{"compound": "hydroxylated α-cristobalite SiO2(101) (single silanols, 4.9 OH/nm²)", "system": "C atom (in C2H8NSi; bonded to 3 H and C) of the adsorbed product of the step O-SiH2(NEt2)* → O-SiH2(NHEt)* + CH2=CH2 (earlier: SiH2(NEt2)2 binds at O-H and loses NEt2 as HNEt2), coverage 0.61 per nm²", "method": "r²SCAN ΔSCF on r²SCAN+rVV10 geometries", "remark": "not checked against measurements; the product may have lower forms", "core-level C 1s binding-energy shift (relative to C bonded to 3 H and C in gaseous SiH2(NEt2)2) [eV]": 0.28, "initial-state part of the C 1s shift (relative to C bonded to 3 H and C in gaseous SiH2(NEt2)2) [eV]": 0.67, "final-state (screening) part of the C 1s shift (relative to C bonded to 3 H and C in gaseous SiH2(NEt2)2) [eV]": -0.39}